First-principles data

Ba₂ZnO₃ [C2/c, No. 15], Na_{Ba} defect (site 2 of 2), 1 out of 8 by PBEsol (remark: doubtful) -> net spin magnetisation per cell 0.105 μ_B, highest spin moment of any atom 0.018 μ_B
BaCuSe₂, (001) thin film, ~9 Å thick, indexed on the ordered crystal's axes, outermost Se replaced by S by rev-vdW-DF2 -> WF 4.6 eV